DFT results

Al4 Y5 (P2_1/c, no. 14) was studied in r²SCAN, where its ρλ figure of merit along the worst transport axis equals 44.6 ×10⁻¹⁶ Ω m². Within r²SCAN, Fe1 La3 (P-1, no. 2) is found to have an interband ε_2 at 0.5 eV of 67, an interband ε_2 at 0.75 eV of 49, an interband ε_2 at 1 eV of 36, an interband ε_2 at 1.25 eV of 30, an interband ε_2 at 1.5 eV of 25 and an interband ε_2 at 2 eV of 22. Mn3 Nb1 V2 (P4/mmm, no. 123) was studied in r²SCAN, where its V/N equals 14 A^3/atom. Hf2Ir3Zn2 (C2/m) was studied in r²SCAN, where its mean atoms-in-molecules (AIM) charge on Hf equals 1.82 e, its mean atoms-in-molecules (AIM) charge on Ir equals -1.36 e and its mean atoms-in-molecules (AIM) charge on Zn equals 0.22 e. Within r²SCAN, As2 B1 Pd8 (C2/m, no. 12) is found to have a density of electronic states at ε_F of 0.35 per eV per atom. Within r²SCAN + spin-orbit coupling, Cs2KTl3Br6 (C2/m) is found to have a magnitude of the valence-band spin splitting of 0.00 meV, a spin-splitting parameter α of the valence band of 0.00 eV Å, a spin-splitting energy ΔE (CB) of 0.00 meV and a conduction-band spin-splitting constant α of 0.00 eV Å. Au1 Sr2 (Pnnm, no. 58) was studied in r²SCAN, where its CIELAB lightness L* equals 85, its a* value equals 1, its b* value equals -4 and its CIELAB chroma C* equals 4. Within HSE06, Fe2 K6 O5 (Cm, no. 8) is found to have a maximum absolute local magnetic moment on Fe (atomic-sphere integration) of 3.27 μ_B and a maximum absolute local magnetic moment on O (atomic-sphere integration) of 0.15 μ_B. Ag2 Ba2 In3 (C2/m, no. 12) was studied in r²SCAN, where its density of electronic states at ε_F equals 0.52 per eV per atom. B4 H12 O3 Sr3 (Cmc2_1, no. 36) was studied in HSE06, where its calculated minimum vertical gap between the valence and conduction bands equals 6.05 eV and its calculated band gap with SOC equals 6.05 eV. Bi1 F5 Zn1 (C2/c, no. 15) was studied in r²SCAN shifted to the HSE06 gap, where its photon energy hν at the 1 per micron onset of direct absorption equals 6.36 eV, its calculated energy difference ΔE (absorption onset minus band gap) equals 0.72 eV, its photon energy hν at the 10 per micron onset of direct absorption equals 6.54 eV, its α at 589 nm (direct transitions only) equals 0.00 per μm and its ideal solar cell efficiency η (thickness L = 0.5 μm, direct absorption) equals 0.0 %. Within r²SCAN, the 193Ir Mössbauer resonance in Ir4 Mg3 W1 (P4/mmm, no. 123) is found to have an iridium isomer shift referenced to metallic iridium of 0.18 mm/s. Within r²SCAN+rVV10 shifted to the HSE06 gap, Br3 O1 Y2 (C2/m, no. 12) is found to have a refractive index n at 7° from [100] (λ = 589 nm) of 1.29, a refractive index n along [010] at λ = 589 nm of 2.60 and a 589 nm index of refraction with vibration direction nearly normal to (001) of 2.67. Be1 Ge1 Li2 S4 (I-4, no. 82) was studied in r²SCAN shifted to the HSE06 gap, where its n_∞ equals 2.18, its high-frequency dielectric constant ε_∞ equals 4.77, its index of refraction at 589 nm equals 2.27, its long-wavelength Δn equals 0.018, its Δn at 589 nm equals 0.026 and its Abbe number equals 20. C6 Cs3 N6 Na1 Re6 S8 (Pmna, no. 53) was studied in r²SCAN, where its mean atoms-in-molecules (AIM) charge on Cs equals 0.90 e, its mean atoms-in-molecules (AIM) charge on Na equals 0.91 e, its mean atoms-in-molecules (AIM) charge on Re equals 1.03 e, its mean atoms-in-molecules (AIM) charge on C equals 0.72 e, its mean atoms-in-molecules (AIM) charge on N equals -1.46 e and its mean atoms-in-molecules (AIM) charge on S equals -0.68 e. Ag1 Hf1 Ti2 (P4/mmm, no. 123) was studied in r²SCAN, where its unscreened intraband plasma energy equals 2.32 eV, its position of the lowest plasmon resonance equals 11.35 eV, its negative of the ratio of the real to the imaginary part of the permittivity at 633 nm equals 0.34, its fraction of incident sunlight absorbed by an opaque specimen equals 39 %, its T_lum (film thickness 10 nm) equals 23 % and its energy width ΔE of the hyperbolic window equals 0.00 eV.